First-principles data

Q: What does DFT-PBEsol give for the (110) surface of orthorhombic Cu2CdSiS2Se2 [Fmm2] (11.1 Å film)?
A: The calculated direct gap E_g,dir is 0.648 eV.

Q: What does HISS+SOC give for the (100) surface of orthorhombic Cs2HgClBr3 [Immm] (10.9 Å film)?
A: The calculated direct gap E_g,dir is 3.512 eV.

Q: What does DFT-HSE06 give for the (100) surface of tetragonal PdTl2Br2Cl4 [I4/mmm] (13.9 Å film)?
A: The calculated direct gap E_g,dir is 1.784 eV.

Task: estimate the DFT-PBEsol result for the (110) surface of cubic NaTl2AlF6 [Fm-3m] (5.9 Å film).
Answer: calculated direct gap E_g,dir 4.161 eV